Crystal	Case	Theory	Remark	ΔE$_B$(Te 3d) relative to Te_As (q = +1) [eV]	Te 3d BE shift due to initial-state effects, relative to the Te-on-As defect at q = +1 [eV]	Final-state component of the Te 3d CLS (vs. Te_As with q = +1) [eV]
GaAs	C$_{As}$-Te$_{As}$ associate, charge 0, atom: Te with 4 Ga at 2.67 to 2.76 Å, part of the defect	r2SCAN ΔSCF	such values missed their lab check, which had only other elements; one k-point can split like atoms by about 0.3 eV	-0.31	-0.31	0.00